Crystal & System & Functional & Remark & Result \\
\hline
single O atom inserted into amorphous Ru70Ta30 & ensemble average over cells, no zero-point contribution & RPBE on rescaled r2SCAN geometries & not checked against measurements; for H in metallic glasses such barriers are mostly above the measured ones; a learned potential made the glass & permeability activation energy EΦ per atom referenced to ³O2(g) -0.33 eV \\
single O atom inserted into amorphous W2N & in one cell, at the highest saddle of the easiest endless path, with nearby atoms W 1.92, W 1.94, W 2.19, W 2.23 Å away, without zero-point energy & PBEsol on rescaled r2SCAN geometries & not checked against measurements; a cell of the glass isn't fully settled; for H in metallic glasses such barriers are mostly above the measured ones; a learned potential made the glass & permeability activation energy EΦ per atom referenced to ³O2(g) -0.07 eV; diffusion activation energy ED 3.45 eV \\
an extra O atom in amorphous Ta50C25N25 & mean over cells, without zero-point energy & RPBE on rescaled r2SCAN geometries & not checked against measurements; a saddle's energy may be too low, if the glass itself settled; for H in metallic glasses such barriers are mostly above the measured ones; a learned potential made the glass & permeability activation energy EΦ per atom referenced to ³O2(g) -0.98 eV \\
an extra N atom in amorphous Ti42Si8N50 & in one cell, at the highest saddle of the easiest endless path, with nearby atoms Ti 1.94, Si 2.01, Ti 2.06 Å away, without zero-point energy & PBEsol on rescaled r2SCAN geometries & not checked against measurements; exchange with the host's own atoms wasn't searched, and may be easier; for H in metallic glasses such barriers are mostly above the measured ones; a learned potential made the glass & Ea,perm (per atom, vs. N2 gas) 0.40 eV; diffusion activation energy ED 2.78 eV \\
single Cl atom inserted into amorphous Ta2N & in one cell, at the highest saddle of the easiest endless path, with nearby atoms Ta 2.34, Ta 2.38, Ta 2.46, Ta 2.48, Ta 2.57, N 2.68, Ta 2.77, Ta 2.89 Å away, without zero-point energy & DFT-r2SCAN & not checked against measurements; for H in metallic glasses such barriers are mostly above the measured ones; a learned potential made the glass & Ea,perm (per atom, vs. Cl2 gas) 3.09 eV \\
an extra N atom in amorphous Ru50Ta50 & in one cell, at the highest saddle of the easiest endless path, with nearby atoms Ta 1.97, Ta 2.00, Ta 2.04, Ru 2.19 Å away, without zero-point energy & DFT-r2SCAN & not checked against measurements; for H in metallic glasses such barriers are mostly above the measured ones; a learned potential made the glass & Ea,perm (per atom, vs. N2 gas) -0.39 eV; diffusion activation energy ED 1.65 eV \\
an extra F atom in amorphous Mo2C & in one cell, at the highest saddle of the easiest endless path, with nearby atoms Mo 2.09, Mo 2.16, Mo 2.20, Mo 2.44, Mo 2.55 Å away, without zero-point energy & PBEsol on rescaled r2SCAN geometries & not checked against measurements; for H in metallic glasses such barriers are mostly above the measured ones; a learned potential made the glass & Ea,perm (per atom, vs. F2 gas) 0.53 eV; diffusion activation energy ED 2.31 eV \\
single F atom inserted into amorphous MoN & in one cell, at the highest saddle of the easiest endless path, with nearby atoms Mo 2.07, Mo 2.13, N 2.26, N 2.30, N 2.35, Mo 2.40, Mo 2.56 Å away, without zero-point energy & PBEsol on rescaled r2SCAN geometries & not checked against measurements; for H in metallic glasses such barriers are mostly above the measured ones; a learned potential made the glass & Ea,perm (per atom, vs. F2 gas) -0.54 eV \\
single O atom inserted into amorphous TaC & ZPE-uncorrected, 1.96, 1.99 and 2.05 Å from nearby tantalum atoms, at the highest TS of one cell's lowest-barrier percolating path & RPBE on rescaled r2SCAN geometries & not checked against measurements; for H in metallic glasses such barriers are mostly above the measured ones; a learned potential made the glass & permeability activation energy EΦ per atom referenced to ³O2(g) -0.28 eV; diffusion activation energy ED 2.78 eV \\
an extra O atom in amorphous Ru72B28 & in one cell, at the highest saddle of the easiest endless path, with nearby atoms Ru 1.94, Ru 1.95, Ru 2.00, Ru 2.46 Å away, without zero-point energy & RPBE on rescaled r2SCAN geometries & not checked against measurements; for H in metallic glasses such barriers are mostly above the measured ones; a learned potential made the glass & permeability activation energy EΦ per atom referenced to ³O2(g) 1.34 eV; diffusion activation energy ED 1.39 eV \\
single F atom inserted into amorphous Ru50Ta50 & in one cell, at the highest saddle of the easiest endless path, with nearby atoms Ta 2.08, Ta 2.08, Ta 2.17, Ta 2.57, Ta 2.63 Å away, without zero-point energy & RPBE on rescaled r2SCAN geometries & not checked against measurements; for H in metallic glasses such barriers are mostly above the measured ones; a learned potential made the glass & Ea,perm (per atom, vs. F2 gas) 0.15 eV; diffusion activation energy ED 1.47 eV \\
single Cl atom inserted into amorphous Ti37Al27C36 & ensemble average over cells, no zero-point contribution & RPBE on rescaled r2SCAN geometries & not checked against measurements; for H in metallic glasses such barriers are mostly above the measured ones; a learned potential made the glass & Ea,perm (per atom, vs. Cl2 gas) 2.05 eV \\
single H atom inserted into amorphous Cu50Zr50 & in one cell, at the highest saddle of the easiest endless path, with nearby atoms Cu 1.72, Zr 2.03, Zr 2.05, Zr 2.53 Å away, without zero-point energy & DFT-r2SCAN & this method missed its lab check on diffusion barriers; for H in metallic glasses such barriers are mostly above the measured ones; a learned potential made the glass & Ea,perm (per atom, vs. H2 gas) -0.22 eV; diffusion activation energy ED 0.67 eV \\
an extra H atom in amorphous Ti35Si22N43 & in one cell, at the highest saddle of the easiest endless path, with nearby atoms N 1.41, Ti 1.82, Ti 2.19 Å away, without zero-point energy & RPBE on rescaled r2SCAN geometries & not checked against measurements; for H in metallic glasses such barriers are mostly above the measured ones; a learned potential made the glass & Ea,perm (per atom, vs. H2 gas) 1.17 eV; diffusion activation energy ED 1.51 eV \\
single Cl atom inserted into amorphous MoN & ensemble average over cells, no zero-point contribution & PBEsol on rescaled r2SCAN geometries & not checked against measurements; leaves out a cell with no converged saddle; for H in metallic glasses such barriers are mostly above the measured ones; a learned potential made the glass & Ea,perm (per atom, vs. Cl2 gas) 2.79 eV \\
an extra O atom in amorphous Ta4N & in one cell, at the highest saddle of the easiest endless path, with nearby atoms Ta 2.02, Ta 2.05, Ta 2.08, Ta 2.09 Å away, without zero-point energy & RPBE on rescaled r2SCAN geometries & not checked against measurements; for H in metallic glasses such barriers are mostly above the measured ones; a learned potential made the glass & permeability activation energy EΦ per atom referenced to ³O2(g) -2.01 eV \\
single N atom inserted into amorphous TaN & ensemble average over cells, no zero-point contribution & PBEsol on rescaled r2SCAN geometries & not checked against measurements; exchange with the host's own atoms wasn't searched, and may be easier; for H in metallic glasses such barriers are mostly above the measured ones; a learned potential made the glass & Ea,perm (per atom, vs. N2 gas) 1.30 eV \\
an extra O atom in amorphous Al60Ti40 & in one cell, at the highest saddle of the easiest endless path, with nearby atoms Al 1.89, Ti 2.00, Ti 2.00, Al 2.04 Å away, without zero-point energy & DFT-r2SCAN & not checked against measurements; for H in metallic glasses such barriers are mostly above the measured ones; a learned potential made the glass & permeability activation energy EΦ per atom referenced to ³O2(g) -2.94 eV; diffusion activation energy ED 1.83 eV \\
single O atom inserted into amorphous MoN & in one cell, at the highest saddle of the easiest endless path, with nearby atoms Mo 1.99, Mo 2.11, Mo 2.12, Mo 2.17 Å away, without zero-point energy & RPBE on rescaled r2SCAN geometries & not checked against measurements; an unconverged hop may be higher; for H in metallic glasses such barriers are mostly above the measured ones; a learned potential made the glass & permeability activation energy EΦ per atom referenced to ³O2(g) -0.16 eV \\
an extra F atom in amorphous Ti37Al27C36 & in one cell, at the highest saddle of the easiest endless path, with nearby atoms Al 1.78, Ti 2.06, Al 2.21 Å away, without zero-point energy & DFT-r2SCAN & not checked against measurements; for H in metallic glasses such barriers are mostly above the measured ones; a learned potential made the glass & Ea,perm (per atom, vs. F2 gas) -2.55 eV \\
an extra H atom in amorphous TiSi & in one cell, at the highest saddle of the easiest endless path, with nearby atoms Si 1.70, Ti 1.80, Ti 1.84 Å away, without zero-point energy & RPBE on rescaled r2SCAN geometries & not checked against measurements; for H in metallic glasses such barriers are mostly above the measured ones; a learned potential made the glass & Ea,perm (per atom, vs. H2 gas) 0.73 eV; diffusion activation energy ED 1.01 eV \\
single H atom inserted into amorphous Ta36Si14N50 & in one cell, at the highest saddle of the easiest endless path, with nearby atoms Si 1.56, Ta 1.81, Ta 1.84 Å away, without zero-point energy & RPBE on rescaled r2SCAN geometries & not checked against measurements; for H in metallic glasses such barriers are mostly above the measured ones; a learned potential made the glass & Ea,perm (per atom, vs. H2 gas) 1.55 eV; diffusion activation energy ED 2.12 eV \\
an extra H atom in amorphous Ta50N32O18 & in one cell, at the highest saddle of the easiest endless path, with nearby atoms Ta 1.86, Ta 1.93, Ta 1.96 Å away, without zero-point energy & RPBE on rescaled r2SCAN geometries & not checked against measurements; for H in metallic glasses such barriers are mostly above the measured ones; a learned potential made the glass & Ea,perm (per atom, vs. H2 gas) 0.70 eV; diffusion activation energy ED 1.13 eV \\
single O atom inserted into amorphous Mo2C & ZPE-uncorrected, 1.94, 1.94 and 2.01 Å from nearby molybdenum atoms, at the highest TS of one cell's lowest-barrier percolating path & RPBE on rescaled r2SCAN geometries & not checked against measurements; for H in metallic glasses such barriers are mostly above the measured ones; a learned potential made the glass & permeability activation energy EΦ per atom referenced to ³O2(g) 0.42 eV; diffusion activation energy ED 2.48 eV \\